Calculated properties

Q: What does ωB97M-V/C-PCM//B3LYP-D4 give for the hydrolysis of the Si–O bond of Si(OH)₃-OH in aqueous solution (4 further explicit waters, in pure water, an alternative to the lowest path found, associative path) (remark: this method missed its lab check)?
A: The Gibbs energy barrier at 25 °C (largest rise from the reactants or any minimum reached first) is 99.0 kJ/mol.